{"formula": "gaseous Hf(NH2)", "case": "name: amidohafnium", "xc": "r2SCAN-D4//ωB97X-D3(BJ)", "remark": "not checked against measurements", "vertical ionization potential [eV]": 6.30, "adiabatic ionization energy (AIE) [eV]": 6.21}
{"formula": "monoclinic ZrO2", "sg": "P21/c", "case": "Bi on Zr's site", "xc": "DFT (r2SCAN)", "QTAIM charge of the Bi atom with the defect in the +1 charge state [e]": 2.65, "QTAIM charge of the Bi atom with the defect in the -1 charge state [e]": 2.04}
{"formula": "clean (110) surface of RuAl", "case": "C atom (bonded to H and 2 C, and to Ru of the surface; one of 2 alike) of intact adsorbed (2,4-dimethylpentadienyl)(ethylcyclopentadienyl)ruthenium, adsorbed at a surface density of 1.00 × 10¹⁴ per cm²", "xc": "r2SCAN ΔSCF on r2SCAN+rVV10 geometries", "remark": "its lab check passed, but had no case like this; partly dissociated, with a bond stretched by over 18%", "C 1s XPS peak position on a Fermi-referenced binding-energy scale calibrated with one measured line [eV]": 284.17}
{"formula": "amorphous In-Ga-Zn oxide (In:Ga:Zn = 4:2:3)", "case": "O atom (bonded to 3 In and 1 Ga at 1.89 to 2.36 Å), defect-free, quenched sample 1", "xc": "LAK on r2SCAN geometries", "remark": "such values missed their lab check; a learned potential made the glass", "C_Q(¹⁷O) [MHz]": 1.49}
{"formula": "initially clean a-InGaZnO4 with substitutional S_O at an areal density of 12.0 nm⁻²", "case": "reaction O(surface) + H2S(g) → S(surface) + H2O(g), in-plane supercell area: 1.16 nm2", "xc": "HSE06//r2SCAN+rVV10", "remark": "not checked against measurements; a rebuilt layer, which a real surface needn't reach; one patch of a glass that a learned potential made; the slab may be too thin", "cumulative average reaction energy up to this coverage, starting from zero [eV]": -0.85, "incremental reaction energy, averaged from 7.7 per nm² up to this coverage [eV]": -0.61}
{"formula": "CH3CN* on Cu(111)", "xc": "r2SCAN+rVV10//rev-vdW-DF2", "remark": "the same calculation in rev-vdW-DF2 missed its lab check", "adsorbate binding energy (negative = attractive) [eV]": -0.65, "ΔE_f (vs. CH4(g), NH3(g), H2(g)) [eV]": 3.18}
{"formula": "TiSi2", "sg": "No. 70", "case": "vacancy-assisted Au migration, substitutional on the Si site, paired with V_Si, lattice parameters a < b < c", "xc": "RPBE on r2SCAN geometries", "remark": "not checked against measurements", "solute–vacancy binding energy (positive = attractive) [eV]": 0.82}
{"formula": "an isolated pair of neutral As and Rb atoms", "case": "lowest electronic state found, relative to the separate atoms", "xc": "scalar-relativistic CCSD(T)", "remark": "not checked against measurements", "pair interaction energy at an interatomic distance of 2.6 Å [eV]": -0.222, "pair interaction energy at an interatomic distance of 2.8 Å [eV]": -0.625}
{"formula": "SiMe3(OMe) adsorbed on bare α-Al2O3(0001)", "case": "non-dissociative adsorption, θ = 0.73 nm⁻²", "xc": "rev-vdW-DF2//r2SCAN+rVV10", "remark": "not checked against measurements; at best metastable, as a reacted form is lower in r2SCAN+rVV10", "electronic adsorption energy ΔE_ads, exothermic negative [eV]": -1.80}
{"formula": "second transition state in the aqueous oxidation of the Ge-Ge bond of Ge(GeH3)(SiH3)(OH)-GeH3 (a cluster model of SiGe) by H2O2", "case": "3 further explicit waters, etchant at 1 mol/L, multistep oxidation; at this point: Ge-O forms, Ge-Ge breaks, O-O breaks and H transfer", "xc": "ωB97M-V/SMD//B3LYP-D4", "Wiberg bond index (WBI) for the Ge-Ge bond to the departing group": 0.66, "central Ge atomic charge (IAO) [e]": 0.62, "q_IAO(leaving Ge) [e]": 0.13}
{"formula": "initially bare wurtzite ZnO(10-10), after adsorbing 0.7 HF per nm²", "case": "1.34 nm² cell", "xc": "r2SCAN+rVV10", "mean net atomic charge (Bader) of added F with 2 Zn neighbours [e]": -0.76, "mean length of the F-Zn bonds formed by added F with Zn coordination number 2 [Å]": 2.003}
{"formula": "gas-phase dissociative electron attachment e⁻ + WOF4(NHMe2) → WOF3(NHMe2) + F⁻", "xc": "ωB97M-V//ωB97X-D3(BJ)", "remark": "not checked against measurements", "thermodynamic energy threshold E_thr at 0 K [eV]": 1.54}